Calculated properties

| Crystal | Symmetry | Theory | Remark | Heat of formation [eV per atom] |
|---|---|---|---|---|
| PbZn5Se2Te4 | P3m1 | HSE06 hybrid DFT | - | -0.58 |
| hexagonal KScTe2 | P6_3/mmc, #194 | DFT (PBEsol) | - | -1.24 |
| tetragonal PuAsTe | P4/nmm, #129 | SevenNet-l3i5 (machine-learned potential) | doubtful: it relaxed to a cell whose proportions differ from the given one's by over 8% | -1.02 |
| orthorhombic C3H5Cl5NNb | Pna2_1, #33 | r²SCAN+D3(BJ) | - | -0.71 |
| ZrV2Te4 | C2/m | BEEF-vdW | doubtful: it includes the strain energy of another functional's geometry | -0.44 |
| monoclinic CuHg2InS4 | Cm, #8 | vdW-DF-C09 | - | -0.56 |
| monoclinic Rb3TaCO8 | Cm, #8 | SCAN | doubtful: it includes the strain energy of another functional's geometry | -1.94 |
| tetragonal LiMgAu8Zn2Ga4 | I4/mmm, #139 | MACE-MPA-0 (machine-learned potential) | - | -0.27 |
| HfCr2AlC2 | P63/mmc | DFT (PBEsol) | - | -0.37 |
| rhombohedral MgPb3S3Se | R3m, #160 | WC | doubtful: it includes the strain energy of another functional's geometry | -0.81 |
| rhombohedral MgHg2Zn2Se5 | R3m, #160 | r2SCAN meta-GGA | - | -0.70 |
| orthorhombic Mo3Ga4 | Immm, #71 | r2SCAN meta-GGA | doubtful: it includes the strain energy of another functional's geometry | 0.06 |
| orthorhombic ZrTa3Ge2 | Fmm2, #42 | r2SCAN meta-GGA | - | -0.43 |
| TiPtAu7 | Imm2 | r2SCAN meta-GGA | - | -0.14 |
| monoclinic YSc2InN4 | Cm, #8 | DFT (PBEsol) | - | -1.43 |
| hexagonal YPtP | P-6m2, #187 | DFT (PBEsol) | - | -1.42 |